r2SCAN run on Ca2O2Cl3 in C2/m, No. 12, -1% uniaxial strain along [100] finished: volume = 22 Å³/atom
PBEsol run on IrSi2 in I4/mcm, No. 140 finished: bulk modulus = 216 GPa
HSE06 run on HfSeH2 in R3m, -0.75% biaxial strain in the (0001) plane (remark: without LO-TO splitting) finished: top optical phonon = 1453 cm-1
r2SCAN run on AlSc3Ru2 in P4/mmm, No. 123 finished: energy of formation = -0.6 eV/atom
LDA run on LaY2NC2 in P-3m1, No. 164, -1% biaxial strain in the (0001) plane finished: density of states within about 0.2 eV of the Fermi level = 1.119 states/eV per atom, energy relative to the unstrained cell = 2.679 meV/atom, mean in-plane stress, positive in tension = -2.521 GPa
r2SCAN run on Na2CdThTe4 in P2/m, No. 10 finished: energy of formation = -1.1 eV/atom
r2SCAN run on GaAl4As4Sb in Imm2 finished: energy of formation = -0.5 eV/atom
AM05 run on Cd3AsBr3 in Pm (remark: doubtful) finished: mean electronic relative permittivity = 5.447, long-wavelength refractive index (mean over directions) = 2.334
PET-OMAD-S (machine-learned potential) run on YInGaAlN4 in Pm, No. 6 finished: bulk modulus = 142 GPa
HSE06 run on NiPt4Al5 in P4/mmm, No. 123 (remark: doubtful: it includes the strain energy of another functional's geometry) finished: energy of formation = -1.0 eV/atom
MACE-MPA-0 (machine-learned potential) run on TiSiO4 in I-4 finished: volume = 19 Å³/atom
PET-OMat-S (machine-learned potential) run on Sc2InN3 in Immm finished: volume = 12 Å³/atom
r2SCAN run on WMoSiGe3 in Amm2, No. 38 finished: volume = 15 Å³/atom
r2SCAN run on ScSbO4 in Cmmm, No. 65, +1.6% uniaxial strain along [010] finished: longest distance from Sb to its first shell of neighbours = 2.033 Å, mean transverse strain = -0.160 %
mBEEF run on ordered Rb2S0.5Se0.5 in P4/mmm, No. 123 finished: mean electron mass = 0.37 m_e
r2SCAN run on ZrMoV4 in F-43m, No. 216 (remark: doubtful) finished: phonon-limited resistivity at 300 K = 131 μΩ cm
PBEsol run on RbMg4P2As in P4/mmm, No. 123 finished: volume = 25 Å³/atom
PBEsol run on ScGaAl2N4 in P3m1, No. 156 finished: energy of formation = -1.3 eV/atom
PBEsol run on Pt3Al in Fm-3m, on the lattice of Cu3Al finished: lowest optical phonon at the zone centre (negative if imaginary) = 162.0 cm⁻¹
PBEsol run on Sc4AlGaN2 in P-6m2 finished: density = 4.051 g/cm³, mean distance to the nearest neighbour = 2.397 Å, lattice constant a = 3.182 Å, lattice constant c = 14.23 Å, mean distance from the Al site to its 12 nearest neighbours = 3.102 Å
optB88-vdW run on PdGe in P213 finished: lowest optical phonon at the zone centre (negative if imaginary) = 58.93 cm⁻¹
r2SCAN run on Ta4WMo in P4/mmm (remark: without LO-TO splitting) finished: top optical phonon = 214 cm-1
HSE06 run on Cr4Ru in I4/m, No. 87, +2% biaxial strain in the (001) plane finished: density of states within about 0.2 eV of the Fermi level = 0.792 states/eV per atom, energy relative to the unstrained cell = 17.42 meV/atom, mean in-plane stress, positive in tension = 11.34 GPa
SevenNet-l3i5+D3(BJ) (machine-learned potential) run on Cd6HgSe3Te4 in R3m, No. 160 finished: volume = 32 Å³/atom